Computed values

1. Ta4Rh5Sb5 (space group I-4): DFT (r2SCAN) G 62.6 GPa, elastic modulus 166 GPa, Poisson ratio 0.33, crystallographic density Dx 10.6 g/cm3, K 158 GPa, universal anisotropy factor AU 0.14
2. Ca2Pt6AlB (space group R-3m): DFT (r2SCAN) absorption cross section per particle volume (C_abs/V) for a small sphere immersed in water, 400 to 700 nm 15 μm²/μm³, absorption cross section per particle volume (C_abs/V) for a small sphere immersed in water, 700 to 1350 nm 5.2 μm²/μm³
3. MgAu4Ga (space group Cmmm): DFT (r2SCAN) ε1 at 633 nm -14, imaginary permittivity ε″ at 633 nm 13
4. Y3AgGa (space group Cmcm): DFT (r2SCAN) formation energy from the elements -0.40 eV per atom
5. LaMgPd2Al (space group P4/nmm): DFT (r2SCAN) principal component of the electric field gradient at the lanthanum site 3.24 ×10²¹ V/m², EFG asymmetry (La) 0.00, magnitude of CQ(La) 16.1 MHz, La NQR frequency ν_NQR (highest line) 3.45 MHz, principal component of the electric field gradient at the magnesium site 0.20 ×10²¹ V/m², EFG asymmetry (Mg) 0.00
6. YPaV2O8 (space group I-4m2): DFT (r2SCAN) effective mass of electrons in the (001) plane 14 m_e, me*[001] 1.6 m_e
7. SrGa4Se7 (space group Pmn21): r2SCAN+rVV10 energy separation between the two highest valence bands 0.00 eV
8. LaFeNi3Cu (space group P-6m2): DFT (r2SCAN) volume 14.7 Å3/atom
9. Ca3BiMn4O12 (space group Pm): r2SCAN+U total DOS at the Fermi energy calculated with SOC 0.12 per eV per atom
10. sarcopside-type Ni3(PO4)2 (space group P21/c): r2SCAN+U elastic stiffness constant C11 181 GPa, elastic stiffness constant C12 67.4 GPa, elastic stiffness constant C13 81.7 GPa, elastic stiffness constant C22 237 GPa, elastic stiffness constant C23 79.8 GPa, elastic stiffness constant C33 185 GPa
11. C10H10F2N6O6 (space group P21/c): r2SCAN+rVV10 me* (13° from c*) 5.5 m_e, effective electron mass in the b direction 8.4 m_e, electron mass 13° off the a-axis 9.3 m_e
12. C16H32In2N4 (space group P-1): r2SCAN+rVV10 energy separation between the two highest valence bands 0.13 eV